Task: estimate the hybrid DFT (HSE06) result for KCoO2 in P4/nmm (biaxial ε∥ = +2%, (001) plane) (remark: not the ground state).
Answer: net magnetic moment 1.00 μB/atom